Simulation summary

Compound  Case  Functional  Remark  Segregation energy from a substitutional site in bulk IrAl (negative if bound) (most stable site) [eV]
IrAl (CsCl prototype), Σ3 (111)[1-10] symmetric tilt grain boundary, Ag on Ir site  1 solute atom per 0.62 nm²  RPBE  not checked against measurements  -0.82